DFT results

- MnFe2Co2 [P3m1], Al replacing Co (site 4 of 4), Al doping level: 25%: DFT (LDA) N(E) within ~0.4 eV of EF 1.352 states/eV per atom, DOS spin polarization near EF 4.88 %, net spin magnetization integrated over the cell 3.803 μ_B, max. atomic spin moment ms 1.450 μ_B
- Al2GaTe3 [C2/m]: DFT-PBEsol N(E) within ~0.4 eV of EF 0.352 states/eV per atom